compound & symmetry & case & method & remark & result \\
\hline
α-alumina & R$\bar{3}$c, No. 167 & carbon-on-aluminum substitution adjacent to an aluminum vacancy defect, most stable geometry for each charge state & hybrid DFT (HSE06) & the supercell may bias an open shell's anisotropy; not checked against measurements & lowest eigenvalue of the elastic dipole tensor in charge state -1, with the Fermi level at the VBM (positive for lattice expansion) 3.9 eV; middle of the three eigenvalues of the elastic dipole P, charge state q = -1, Fermi level pinned at the VBM, P > 0 for expansion 8.9 eV; most positive principal value of the elastic dipole tensor for charge state -1, Fermi level pinned at the VBM (positive for an expansive defect) 14.7 eV \\
zinc-blende Si$_{0.5}$Ge$_{0.5}$ & F$\bar{4}$3m, No. 216 & tin-on-germanium substitution adjacent to a silicon vacancy defect, ordered phase of the alloy, minimum-energy defect configuration at each q & DD-r²SCAN & the spin is unsure; not checked against measurements & relaxation volume of the defect with charge 0 -9.6 Å^3; dE_f/dε for biaxial strain in the (001) plane, tension positive, q = 0 68 meV/%; strain derivative of the defect formation energy for uniaxial stress along [110] (tensile strain positive), charge state 0, minimum over defect orientations -23 meV/%; rate of change of the formation energy with uniaxial-stress tensile strain along [110], q = 0, highest value over orientations 88 meV/% \\
amorphous HfO2 with 6.7 OH per nm² & - & F atom (bonded to C, and to Hf of the surface) of intact adsorbed CF2, coverage 0.84 per nm² & HSE06 ΔSCF on r²SCAN+rVV10 geometries & not checked against measurements; one small patch, and a learned potential made the glass; partly dissociated, with a bond stretched by over 18%; at best metastable, as a reacted form is lower; a bond of the surface opens & E$_{B}$(F 1s) − E$_{B}$(F 1s, F bonded to C in CF$_{2}$ gas) -5.82 eV \\
Si (silicon) & - & substitutional gallium atom adjacent to a substitutional tellurium atom, charge 0, spin 1/2, about C3v symmetry, nucleus: Ga with 3 Si at 2.37 Å and 1 Te at 2.72 Å, part of the defect, 4.32 Å from the atom with the most spin & hybrid DFT (HSE06) & the cell is far too small for this state; sensitive to the k-mesh; the isotropic part lacks core polarization & ⁶⁹Ga isotropic hyperfine coupling 18.4 MHz; dipolar hyperfine coupling T(⁶⁹Ga) (A∥ = A$_{iso}$ + 2T) 3.47 MHz \\
a-Ga-Zn-O (cation ratio Ga:Zn = 1:1) & - & Zn atom (bonded to 4 O; 3.96 Å from the defect) at an O vacancy holding one H (charge +1; as H on metal; the missing O was bonded to 1 Ga and 3 Zn; nearest metals Zn at 2.0 Å, Zn at 2.0 Å, Ga at 2.1 Å, Zn at 2.1 Å and Ga at 3.2 Å) & DFT (r2SCAN) & such values missed their lab check; a learned potential made the glass & ⁶⁷Zn NQCC (C_Q) -16.9 MHz; EFG asymmetry parameter η 0.60 \\
NH$_{2}$NH adsorbed on F-precovered Ir(211) with 12.8 F atoms per nm² & - & periodic surface cell of 1.09 square nanometres & optB88-vdW//rev-vdW-DF2 & the same calculation in rev-vdW-DF2 missed its lab check on clean surfaces & ΔE$_{form}$ (ref. NH$_{3}$(g) and H$_{2}$(g)) -0.48 eV; ΔE$_{ads}$ relative to the clean surface (positive = weaker adsorption) -0.58 eV \\
4H-silicon carbide & P6$_{3}$mc, No. 186 & phosphorus-on-silicon substitution adjacent to interstitial fluorine, 4H polytype, charge +1, spin 1/2, on the quasi-cubic site of Si, about C1 symmetry, nucleus: Si with 4 C at 1.83 to 1.88 Å, 1.83 Å from the atom with the most spin & hybrid DFT (HSE06) & this charge is never the stable one; the isotropic part lacks core polarization & smallest-magnitude principal value of the ²⁹Si hyperfine tensor 31.6 MHz; ²⁹Si principal hyperfine coupling constant (intermediate in magnitude) 32.1 MHz; largest-magnitude principal value of the ²⁹Si hyperfine tensor 34.0 MHz \\
thermal ALD of Co on Co(0001) from CoCl2, then HCOOH & - & doses: 10 Pa for 2 s then 100 Pa for 10 s, with 5 s purges & a mean-field microkinetic model on optB88-vdW//rev-vdW-DF2 (worse than guessing on published processes) & this model missed its lab check; growth may be false or begin too cold, as the functionals may put it too far downhill; self-limited growth & net growth per cycle (GPC) of Co at 300 °C 0.33 atoms/nm² \\
beta-silicon nitride & P6$_{3}$/m, No. 176 & interstitial iridium, +2 charge state, S = 1/2, near-Ci symmetry & PBEsol on HSE06 geometries & - & total spin-up minus spin-down population of the Ir atoms 0.67 electrons; total spin-up minus spin-down population of the N atoms 0.32 electrons; total spin-up minus spin-down population of the Si atoms 0.01 electrons \\
amorphous In-Ga oxide (In:Ga = 3:1) & - & O atom (bonded to 2 In and 1 Ga; 2.72 Å from the defect) at interstitial H (charge +1; as a hydroxyl; nearest metals Ga at 2.4 Å, In at 2.6 Å, In at 2.7 Å, In at 3.4 Å and In at 3.6 Å) & LAK on r²SCAN geometries & such values missed their lab check; a learned potential made the glass & ¹⁷O quadrupolar coupling constant C_Q 4.05 MHz \\
interstitial-type H defect near the boundary of non-crystalline Y$_{2}$O$_{3}$ on non-crystalline SiO$_{2}$ & - & 1.3 Å deep in the amorphous SiO$_{2}$ measured from interface #1, number of bonds: 1 to O for charge +1 e, 1 to Si for charge -1 e & DFT (r2SCAN) & one site in one model; includes a wider rearrangement of the stack; not converged with the cell's size; the same calculation in HSE06 missed its lab check & thermodynamic transition level ε(+1/-1) relative to the valence band maximum of amorphous Y$_{2}$O$_{3}$ 2.37 eV \\
hexagonal lanthanum oxide & - & nitrogen-on-oxygen substitution adjacent to a strontium-on-lanthanum substitution, charge +3, spin 1/2, on the O site with 4 La at a mean 2.39 Å, about C1 symmetry, nucleus: O with 1 N at 1.35 Å, 1 Sr at 2.45 Å and 3 La at 2.52 to 3.26 Å, 1.35 Å from the atom with the most spin, mean of 2 alike & hybrid DFT (HSE06) & - & oxygen-17 hyperfine interaction tensor eigenvalue closest to zero 11.2 MHz; principal component of A(¹⁷O) with the second-largest magnitude 14.0 MHz; principal component of A(¹⁷O) with the largest absolute value -90.2 MHz; core correction A$_{1c}$ to the ¹⁷O Fermi-contact hyperfine coupling 26.8 MHz \\
ZnO (zinc oxide) & - & iron-on-zinc substitution, net spin moment: 5 μB for charge +1, 4 μB for charge 0 & HISS & - & total mass-weighted distortion ΔQ (+1/0) 1.41 amu^½ Å; maximum ionic displacement between the +1 and 0 charge states 0.13 Å \\
MoSi$_{2}$ (molybdenum disilicide) & I4/mmm, No. 139 & (001) cleavage with Sc replacing Mo atoms at the fracture plane, C11b structure, 2.44 Sc per nm² or 1 per 4 primitive cells of the plane, neutral cell, cut between atomic planes 1.33 Å apart, with Si outermost on both sides, with Sc in the crystal before cleaving & DFT (r2SCAN) & - & QTAIM atomic charge q(Sc) 1.33 e; minimum Sc-Si distance 2.674 Å; sheet-normal dilatation 0.11 Å \\
gas-phase ligand exchange Ru(CH$_{2}$CHCH$_{2}$)$_{2}$(cod) + Si$_{2}$H$_{6}$ ⟶ RuH(CH$_{2}$CHCH$_{2}$)(cod) + CH$_{2}$CHCH$_{2}$SiH$_{2}$SiH$_{3}$ & - & cod: 1,5-cyclooctadiene & PW6B95-D3(BJ)//ωB97X-D3(BJ) & not checked against measurements & enthalpy of reaction at 298 K 75.8 kJ/mol \\
amorphous In-Ga-Zn oxide (In:Ga:Zn = 5:1:6) & - & In atom (bonded to 6 O at 2.07 to 2.31 Å), defect-free, quenched sample 6 & LAK on r²SCAN geometries & such values missed their lab check, which had only other elements; a learned potential made the glass & ¹¹⁵In nuclear quadrupole coupling constant (C_Q) -202 MHz \\